First-principles data

Crystal, Theory, Result
Cu Σ3(111) grain boundary with vacancies at both the loose site and the tight site (4-fold supercell), DFT-r2SCAN, per-defect segregation energy -0.156 eV; volume expansion per unit boundary area 0.735 angstrom; specific GB resistivity γ 0.3143 fΩ m²
O-covered Pt(111) under a strain of -0.5%, "r²SCAN (four layers)", energy of adsorption of oxygen at 1/4 ML surface coverage -1.17 eV; differential Ead of O (θ from 1/4 to 1/2 ML) -0.601 eV; adsorption energy of oxygen on increasing the coverage from 1/2 to 1 ML 0.628 eV; work-function change Δφ at 1/4 monolayer 0.077 eV; wavenumber of the perpendicular mode of adsorbed O at 1/4 ML 477 cm-1
"one Si atom migrating along the O-Ge-O linkage (Ge in place of Si⁴⁺) around site 9 at the interface of SiO2 with (110)-oriented silicon (model B, Si-O-Si angles 130° and 122°)", PET-MAD (a learned potential), formation energy referenced to the atom in crystalline Si 2.55 eV; energy change ΔE of the diffusion jump -1.69 eV
"B substituting for Si in plane 3 (site 1, 4 Si neighbors) at the a-Ti0.33Si0.67/Si interface, sample 4", DFT-r2SCAN, volume increase due to the dopant -9.75 Å3; residual ΔE after dopant removal 0.0017 eV; residual volume change after dopant removal (absolute value) 0.057 Å3